First-principles data

We ran DFT-r2SCAN on hexagonal CaNiSi2 in #194 and found that its volume per atom is 17 Å^3/atom.

We ran DFT-r2SCAN on tetragonal AuIn3Pd4 in #123 and found that its volume-normalised absorption cross-section of a small spherical particle in water over 400–700 nm is 31 μm²/μm³ and its volume-normalised absorption cross-section of a small spherical particle in water over 700–1350 nm is 3.1 μm²/μm³.

When monoclinic MoTi2 in #12 is calculated with DFT-r2SCAN, the mean net atomic charge of Ti from Bader analysis is 0.83 e and the mean net atomic charge of Mo from Bader analysis is -1.65 e.

When ScZr3Mo8 in R3m is calculated with DFT-r2SCAN, the volume per atom is 18 Å^3/atom.

We ran DFT-r2SCAN on orthorhombic Cu2SnZr2 in #65 and found that its interband ε2 at 3 eV is 13 and its interband ε2 at 5 eV is 9.0.

We ran r2SCAN+rVV10 on C20H13I in R-3 and found that its volume per atom is 10 Å^3/atom.

We ran r2SCAN+U on monoclinic O6PuSr2U in #14 and found that its volume per atom is 16 Å^3/atom.

We ran r2SCAN+U on tetragonal F5K3NpO2 in #88 and found that its K 3p orbital occupancy per atom is 6.0, its band center ε_3p − E_VBM of occupied K states is -10.91 eV, its Np 6d orbital occupancy per atom is 1.5, its band center ε_6d − E_VBM of occupied Np states is -3.46 eV, its Np 5f orbital occupancy per atom is 3.5 and its band center ε_5f − E_VBM of occupied Np states is -1.65 eV.

We ran DFT-r2SCAN on orthorhombic InIrLa3 in #65 and found that its electric field gradient Vzz at In is 10.6 ×10²¹ V/m², its ηQ(In) is 0.71, its absolute value of the nuclear quadrupole coupling constant of indium is 199 MHz and its highest ν_NQR(In) is 31.7 MHz.

When monoclinic AuBLa2Pd6 in #12 is calculated with DFT-r2SCAN, the volume per atom is 19 Å^3/atom.

When orthorhombic In2Zr in #62 is calculated with DFT-r2SCAN, the In–In nearest-neighbor distance is 2.96 angstrom and the nearest-neighbour bond length d(Zr–In) is 3.01 angstrom.

We ran r2SCAN+rVV10 on La2Te4SeS in Amm2 and found that its shear modulus G is 26.6 GPa, its E is 67.4 GPa, its Poisson's ratio is 0.26, its density is 6.37 g/cm³, its bulk modulus is 42.2 GPa and its universal anisotropy factor AU is 2.0.